DFT results

1. Tl2WBr4Cl2 (C2/m): r2SCAN+U+rVV10 TN 6.4 K, TMF 11 K, paramagnetic Curie temperature θp -23 K, energy span of the magnon dispersion 4.4 meV, maximum magnon propagation speed 3.6 km/s, slowest spin-wave velocity vsw 0.72 km/s
2. Na2BaBr4 (Cmcm): r2SCAN+rVV10 atomic volume 30.1 Å³ per atom